Calculated properties

With r2SCAN, we obtain for decohesion at a (001) layer of aluminum atoms substituting for silicon in MoSi2 (molybdenum disilicide) in I4/mmm (C11b-type structure, Al coverage 2.44 nm⁻² (1 per 4 in-plane primitive cells), neutral supercell, cut across a 1.33 Å interplanar gap, both faces Si-terminated) (remark: not checked against measurements) a change in relaxed work of separation per Al atom (bulk-to-surface segregation energy, negative if embrittling) of -0.16 eV, a relative change in relaxed work of separation with respect to the pure crystal of -1.3 % and a relaxed work of separation W_sep (both surfaces combined) of 4.86 J/m².